{"formula": "CsSrBrCl2", "sg": "P4/mmm, #123", "xc": "r²SCAN", "r2SCAN band gap before spin-orbit correction [eV]": 5.47}
{"formula": "InS", "sg": "P-6m2", "xc": "r²SCAN", "r2SCAN band gap before spin-orbit correction [eV]": 1.24, "experiment": "InS (orthorhombic, Pnnm): band gap 1.9 eV"}
{"formula": "LaPtSb", "sg": "F-43m, #216", "xc": "r²SCAN", "r2SCAN band gap before spin-orbit correction [eV]": 0.40}
{"formula": "MgZn2Br6", "sg": "C2/c, #15", "xc": "r²SCAN", "r2SCAN band gap before spin-orbit correction [eV]": 3.64}
{"formula": "Na2Nb3Cl9", "sg": "C2/m, #12", "xc": "r²SCAN", "r2SCAN band gap before spin-orbit correction [eV]": 1.11}
{"formula": "Sr3HfGe2O9", "sg": "P-3m1, #164", "xc": "r²SCAN", "r2SCAN band gap before spin-orbit correction [eV]": 3.21}
{"formula": "BaAgP", "sg": "I4_1md, #109", "xc": "r²SCAN", "r2SCAN band gap before spin-orbit correction [eV]": 0.46}
{"formula": "CsZnPS4", "sg": "P21/m", "xc": "r²SCAN", "r2SCAN band gap before spin-orbit correction [eV]": 2.67}
{"formula": "Rb2PdI3Br", "sg": "Amm2, #38", "xc": "r²SCAN", "r2SCAN band gap before spin-orbit correction [eV]": 1.13}
{"formula": "C9H9N3O4", "sg": "P-1, #2", "xc": "r²SCAN", "r2SCAN band gap before spin-orbit correction [eV]": 4.11}
{"formula": "RbBS3", "sg": "P2_1/c, #14", "xc": "r²SCAN", "r2SCAN band gap before spin-orbit correction [eV]": 2.67}
{"formula": "BaLaInO4", "sg": "Pca21", "xc": "r²SCAN", "r2SCAN band gap before spin-orbit correction [eV]": 3.36}
{"formula": "C5H6LiN3O3", "sg": "P21/c", "xc": "r²SCAN", "r2SCAN band gap before spin-orbit correction [eV]": 2.79}
{"formula": "NaCaLaCl6", "sg": "P-31c, #163", "xc": "r²SCAN", "r2SCAN band gap before spin-orbit correction [eV]": 4.96}
{"formula": "SiS2", "sg": "P2_1/c, #14", "xc": "r²SCAN", "r2SCAN band gap before spin-orbit correction [eV]": 3.46}
{"formula": "C9H6N2O2S", "sg": "P-1, #2", "xc": "r²SCAN", "r2SCAN band gap before spin-orbit correction [eV]": 2.28}
{"formula": "Ac2AsH2I", "sg": "P-3m1, #164", "xc": "r²SCAN", "r2SCAN band gap before spin-orbit correction [eV]": 1.96}
{"formula": "Rb2Hg3Se4", "sg": "Ibam, #72", "xc": "r²SCAN", "r2SCAN band gap before spin-orbit correction [eV]": 1.64}
{"formula": "Sr3Ga10GeO20", "sg": "C2/m, #12", "xc": "r²SCAN", "r2SCAN band gap before spin-orbit correction [eV]": 3.42}
{"formula": "Ba2P3", "sg": "P21/c", "xc": "r²SCAN", "r2SCAN band gap before spin-orbit correction [eV]": 1.11}
{"formula": "KTlCdBr6", "sg": "P312", "xc": "r²SCAN", "r2SCAN band gap before spin-orbit correction [eV]": 1.96}
{"formula": "half-Heusler VCoSn", "xc": "r²SCAN", "r2SCAN band gap before spin-orbit correction [eV]": 0.86}
{"formula": "KTlHg2F8", "sg": "P2/m, #10", "xc": "r²SCAN", "r2SCAN band gap before spin-orbit correction [eV]": 2.12}
{"formula": "K3GaS3", "sg": "C2/m, #12", "xc": "r²SCAN", "r2SCAN band gap before spin-orbit correction [eV]": 3.29}
{"formula": "C24H24N6O8S2Zn", "sg": "P-1, #2", "xc": "r²SCAN", "r2SCAN band gap before spin-orbit correction [eV]": 1.90}
{"formula": "Li2PdRh2O6", "sg": "C2/m", "xc": "r²SCAN", "r2SCAN band gap before spin-orbit correction [eV]": 0.73}
{"formula": "MgScON", "sg": "P4/mmm, #123", "xc": "r²SCAN", "r2SCAN band gap before spin-orbit correction [eV]": 1.27}
{"formula": "RbScCr2O8", "sg": "C2/m, #12", "xc": "r²SCAN", "r2SCAN band gap before spin-orbit correction [eV]": 2.72}
{"formula": "C5H4BrNO3", "sg": "Pna2_1, #33", "xc": "r²SCAN", "r2SCAN band gap before spin-orbit correction [eV]": 2.53}
{"formula": "C15H19CoO", "sg": "P-1, #2", "xc": "r²SCAN", "r2SCAN band gap before spin-orbit correction [eV]": 2.87}
{"formula": "RaAsH", "sg": "R3m, #160", "xc": "r²SCAN", "r2SCAN band gap before spin-orbit correction [eV]": 1.17}
{"formula": "TlSc(SO4)2", "sg": "P-3m1", "xc": "r²SCAN", "r2SCAN band gap before spin-orbit correction [eV]": 4.75}